Computed values

Within r²SCAN+rVV10, Ti3MoAl2 [P4/mmm, No. 123] (remark: doubtful: it includes the strain energy of another functional's geometry) is found to have an E_f of -0.37 eV per atom.
Within vdW-DF3-opt1, Ti3AuZn2 [P4mm] is found to have an E_f of -0.26 eV per atom.
In2Al4As3PSb2 [C2, No. 5] was studied in PET-MAD-S 1.6 (machine-learned potential), where its E_f equals -0.42 eV per atom.
Within MS2, ZnSc2In [Pmmm] is found to have an E_f of -0.47 eV per atom.
WTiSe3Te [P3m1, No. 156] was studied in r²SCAN+rVV10, where its E_f equals -0.72 eV per atom.
Within r²SCAN+rVV10, SnZnTe2 [P3m1, No. 156] is found to have an E_f of -0.28 eV per atom.
InAlSi2 [P4/mmm, No. 123] was studied in DFT-LDA, where its E_f equals 0.28 eV per atom.
ScPd5P [P4/mmm, No. 123] was studied in DFT (PBEsol), where its E_f equals -0.82 eV per atom.
GeInF5 [C2/c, No. 15] was studied in vdW-DF3-opt1 (remark: doubtful: it includes the strain energy of another functional's geometry), where its E_f equals -2.38 eV per atom.
Within SevenNet-l3i5 (machine-learned potential), SrPt2Ag3 [P6/mmm] is found to have an E_f of -0.26 eV per atom.
Within DFT (PBEsol), InGaCdO4 [Imma, No. 74] is found to have an E_f of -1.59 eV per atom.
KBiIn2I5Cl [P1, No. 1] was studied in r2SCAN meta-GGA, where its E_f equals -0.95 eV per atom.
RbBC [P6_3/mmc, No. 194] was studied in r²SCAN+D3(BJ), where its E_f equals 0.32 eV per atom.
La2AgAl7 [P4mm] was studied in DFT (PBEsol), where its E_f equals -0.40 eV per atom.
NiSiP2 [P-4m2, No. 115] was studied in r²SCAN-L, where its E_f equals -0.30 eV per atom.
Within HSE06 hybrid DFT, YTiAg4 [Cmmm, No. 65] (remark: doubtful: it includes the strain energy of another functional's geometry) is found to have an E_f of -0.13 eV per atom.